First-principles data

N₂O [Pnma, orthorhombic] by hybrid DFT (HSE06) -> theoretical VBM–CBM gap 7.53 eV
LiRu₂(P₂O₇)₂ [P1̄, triclinic] by hybrid DFT (HSE06) -> theoretical VBM–CBM gap 0.31 eV
CsV₃F₉ [P6/mmm, hexagonal] by hybrid DFT (HSE06) -> theoretical VBM–CBM gap 0.00 eV
LaEu₄O₅ [I4/mmm, tetragonal] by DFT (r2SCAN) -> theoretical VBM–CBM gap 0.00 eV
K₂HgSiS₄ [C2, monoclinic] by hybrid DFT (HSE06) -> theoretical VBM–CBM gap 3.22 eV
RbCeSiS₄ [P2₁, monoclinic] by hybrid DFT (HSE06) -> theoretical VBM–CBM gap 3.58 eV
FeCoIr [I4mm, tetragonal] by hybrid DFT (HSE06) -> theoretical VBM–CBM gap 0.00 eV
FeNi₄Pt [C2/m, monoclinic] by hybrid DFT (HSE06) -> theoretical VBM–CBM gap 0.00 eV
Cs₆TaP₄ [P6₃mc, hexagonal] by r2SCAN+rVV10 -> theoretical VBM–CBM gap 0.00 eV
ZnH₂Cl₂ [P4₂/mmc, tetragonal] by hybrid DFT (HSE06) -> theoretical VBM–CBM gap 6.21 eV
C20H14CdO10 [P-1] by hybrid DFT (HSE06) -> theoretical VBM–CBM gap 3.53 eV
RbBaPS4 [Pnma] by hybrid DFT (HSE06) -> theoretical VBM–CBM gap 3.26 eV
Na₃Cu₄S₄ [Pbam, orthorhombic] by hybrid DFT (HSE06) -> theoretical VBM–CBM gap 0.00 eV [expt.: band gap 0 eV (metallic, no gap)]
PbYCuS₃ [Pnma, orthorhombic] by hybrid DFT (HSE06) -> theoretical VBM–CBM gap 2.53 eV
Rb₃Sc₃USe₈ [R3̄m, rhombohedral] by r2SCAN+rVV10 -> theoretical VBM–CBM gap 0.36 eV
BaMnP2O7 [P21/c] by hybrid DFT (HSE06) -> theoretical VBM–CBM gap 5.45 eV